Sc3Y5O4 (C2) | LDA (remark: doubtful: it includes the strain energy of another functional's geometry) | formation enthalpy: -2.19 eV/atom
Ti6Se5O (P-62m) | MACE-MPA-0 (machine-learned potential) | formation enthalpy: -1.15 eV/atom
Al3GaSbAs3 (P3m1) | PET-OMat-S+D3(BJ) (machine-learned potential) | formation enthalpy: -0.26 eV/atom
Sn3MgS2Se2 (R-3m) | BEEF-vdW (remark: doubtful: it includes the strain energy of another functional's geometry) | formation enthalpy: -0.65 eV/atom
In5GaAs2Sb4 (C2) | WC (remark: doubtful: it includes the strain energy of another functional's geometry) | formation enthalpy: -0.11 eV/atom
PdCo8 (I4/mmm) | r²SCAN | formation enthalpy: 0.01 eV/atom
InAgSb (Fmmm) | MACE-MPA-0 (machine-learned potential) | formation enthalpy: 0.04 eV/atom
CrAg3S4 (P-43m) | MS2 (remark: doubtful: it includes the strain energy of another functional's geometry) | formation enthalpy: -0.14 eV/atom